Calculations on the nearest metal to an H on metal at an O vacancy holding two H (charge +2) in a-InGaZnO (In:Ga:Zn = 3:2:1) with HSE06 on r²SCAN geometries (remark: such values missed their lab check; a learned potential made the glass) yield a size of the quadrupole coupling C_Q of ⁷¹Ga (mean over 4 sites where that is Ga) of 22.7 MHz, a size of the quadrupole coupling C_Q of ⁷¹Ga (lowest of 4 sites where that is Ga) of 17.1 MHz, a size of the quadrupole coupling C_Q of ⁷¹Ga (highest of 4 sites where that is Ga) of 34.1 MHz and a scatter (1σ) of the size of the quadrupole coupling C_Q of ⁷¹Ga (over 4 sites where that is Ga) of 7.7 MHz.